{"compound": "Cd solute at the Σ7(321)[-111] STGB of fcc Al", "system": "one segregated atom for every 1.19 nm² of boundary", "method": "r²SCAN", "remark": "this method missed its lab check", "segregation energy from a substitutional site in bulk Al (negative if bound) (most stable site) [eV]": -0.44}